At the PBEsol level, Nb8C5N in #65 (remark: doubtful: it includes the strain energy of another functional's geometry) shows an excess enthalpy over a mechanical mixture of I4/mmm Nb4N3 and I4/mmm Nb4C3 of 2.998 meV atom⁻¹.